First-principles data

Q: What does transition-state theory on optB88-vdW//r²SCAN+rVV10 give for the reaction Ru(tmm)(CO)3 → C7H5O3Ru* + H* (by C-H scission; Ru(tmm)(CO)3 = tricarbonyl(trimethylenemethane)ruthenium) at a full inhibitor layer of acetic acid (bound by AcOH → C2H3O2* + ½ H2; 7.4 per nm²) on clean (110) facet of W (1.48 nm² cell, gas at 10 Pa) (remark: not checked against measurements; from a constrained structure, not a true saddle; the inhibitors move aside, over an unknown barrier; with estimated vibrations)?
A: The log10[k(250 °C)/s⁻¹] for the adsorbed precursor state reacting is -38.4.

Q: What does transition-state theory on ωB97M-V//r²SCAN+rVV10 give for the reaction Mo(CO)6 → Mo(CO)5* + CO at a full inhibitor layer of butylphosphonic acid (bound by BuPO3H2 + OH* → PC4H10O3* + H2O; 3.4 per nm²), less one molecule per cell, on a-SiO2 slab with 4.1 surface OH per nm² (1.45 nm² cell, gas at 10 Pa) (remark: not checked against measurements; from a constrained structure, not a true saddle; one patch of a glass that a learned potential made; the slab has a lower form; with estimated vibrations)?
A: The log10[k(250 °C)/s⁻¹] for the adsorbed precursor state reacting is -8.0.

Q: What does transition-state theory on rev-vdW-DF2//r²SCAN+rVV10 give for the reaction O-H* + Ru(EtCp)2 → O-Ru(EtCp)* + EtCpH (Ru(EtCp)2 = bis(ethylcyclopentadienyl)ruthenium) on amorphous Si2N2O surface terminated with 1.7 NH2, 3.4 OH and 3.4 NH groups per nm² (1.18 nm² cell, gas at 10 Pa) (remark: this method missed its lab check on sticking probabilities; its edge-sharing tetrahedra may be unusually reactive; one patch of a glass that a learned potential made; the slab has a lower form)?
A: The log10[k(250 °C)/s⁻¹] for the adsorbed precursor state reacting is -6.5.

Q: What does transition-state theory on rev-vdW-DF2//r²SCAN+rVV10 give for the reaction [C6H17N2Si]* + Ta(NMe2)5 → NMe2* + [C6H17N2Si]Ta(NMe2)4* (Ta(NMe2)5 = pentakis(dimethylamido)tantalum) at a full inhibitor layer of bis(dimethylamino)dimethylsilane (bound by SiMe2(NMe2)2 → SiC6H17N2* + ½ H2; 1.9 per nm²) on clean (0001) facet of Ru (1.57 nm² cell, gas at 10 Pa) (remark: not checked against measurements; from a constrained structure, not a true saddle; with estimated vibrations)?
A: The log10[k(250 °C)/s⁻¹] for the adsorbed precursor state reacting is -23.5.